SOGGA run on PtPd2NiGe4 in Pm, +4.5% uniaxial strain along [001], other dimensions held finished: density of states within about 0.2 eV of the Fermi level = 0.327 states/eV per atom, energy relative to the unstrained cell = 18.42 meV/atom, uniaxial stress, positive in tension = 8.414 GPa
TPSS run on TiPt2S2Se4 in P-3m1 finished: density of states within about 0.2 eV of the Fermi level = 0.299 states/eV per atom